- orthorhombic LaScO$_{3}$ [Pnma]: r²SCAN Li storage capacity down to 0.05 V 0 mAh/g
- HgCd$_{2}$SeS$_{2}$ [Cmc2$_{1}$]: G0W0 with spin-orbit coupling theoretical energy gap 1.5 eV
- Nb$_{3}$GaSi(221) [Cmmm]: r²SCAN γ$_{surf}$ 2.4 J/m^2
- AuIn2 [Fm-3m]: the relaxation of a second structure type (r2SCAN) DFT bandgap difference (rutile-type minus original structure) 0.00 eV, ΔV/V$_{initial}$ (initial phase → rutile phase) 15.5 %
- L10 CoNi [P4/mmm]: r²SCAN mean atomic volume 11 Å³ per atom
- CaLu2Te4 [P2/m]: r2SCAN+rVV10 formation energy -1.6 eV per atom
- Mg$_{2}$Ge$_{2}$AsP$_{3}$ [C2]: HSE theoretical E$_{g}$^dir 2.03 eV
- Bi2Ru2O7 [Fd-3m], (110) surface: r²SCAN γ$_{surf}$ 1.0 J/m^2